First-principles data

r2SCAN+rVV10 predicts that the band of the rock of CH3 bonded to O (mixed with the O-C stretch of CH3 bonded to O; 2 modes per cell) at the reacting site after the step Si-H* + Hf(MeCp)2Me(OMe) → Si-Hf(MeCp)2(OMe)* + CH4 on H-terminated Si(100)-(2×1) (one H per dimer atom) (A_cell = 1.2 nm²) (remark: the product may have lower forms) has a harmonic wavenumber of the band's lowest mode of 1170 cm-1 and a harmonic wavenumber of the band's highest mode of 1180 cm-1. r2SCAN+rVV10 predicts that the band of the rock of CH3 bonded to Si (mixed with the antisymmetric Si-C stretch of CH3 bonded to Si; the 2nd highest in wavenumber of 3 such; 2 modes per cell) at the reacting site before the step O-SiMe3* + ZrCp(NMe2)3 → O-Zr(C5H5)(NMe2)2* + SiMe3(NMe2) (earlier: SiMe3(NMe2) binds at O-H and loses NMe2 as HNMe2) on hydroxylated (101) face of α-cristobalite SiO2 with 4.9 OH nm⁻² present as single silanols (A_cell = 1.6 nm²) (remark: such values missed their lab check in r2SCAN+rVV10) has a harmonic wavenumber of the band's lowest mode of 758 cm-1 and a harmonic wavenumber of the band's highest mode of 767 cm-1. r2SCAN+rVV10 predicts that the band of the antisymmetric N-C stretch of CH3 bonded to N (mixed with the rock of CH3 bonded to N; the higher in wavenumber of 2 such; 4 modes per cell) at the reacting site after the step Ta(NMe2)5 → Ta(NMe2)4* + NMe2* on bare ruthenium (0001) substrate (A_cell = 1.0 nm²) (remark: such values missed their lab check in r2SCAN+rVV10; the product may have lower forms) has a harmonic wavenumber of the band's lowest mode of 1145 cm-1 and a harmonic wavenumber of the band's highest mode of 1181 cm-1. r2SCAN+rVV10 predicts that the band of the symmetric C-H stretch of CH2 bonded to C and Ru (2 modes per cell) at the reacting site after the step Ru(dmbd)(CO)3 → Ru(dmbd)(CO)2* + CO (dmbd = 2,3-dimethylbutadiene) on hydroxyl-terminated α-Al2O3(0001) (15.3 μ-OH/nm²) (A_cell = 1.4 nm²) (remark: such values missed their lab check in r2SCAN+rVV10; the product may have lower forms) has a harmonic wavenumber of the band's lowest mode of 3068 cm-1 and a harmonic wavenumber of the band's highest mode of 3074 cm-1.